Formula & Space group & System & Method & Remark & Result \\
\hline
Sc2InN3 & Immm & neutral interstitial oxygen atom, +2.4% equibiaxial strain in (001) ∥ cubic {110}, supercell size: 30 atoms, pure elemental reservoirs & r2SCAN+rVV10 & doubtful: it includes the strain energy of another functional's geometry & formation enthalpy 0.30 eV \\
FeIn2S4 & I41/amd & nitrogen substitutional on sulfur, 1-in-16 replacement & PET-OMat-S (machine-learned potential) & - & substitution energy E_sub 2.02 eV \\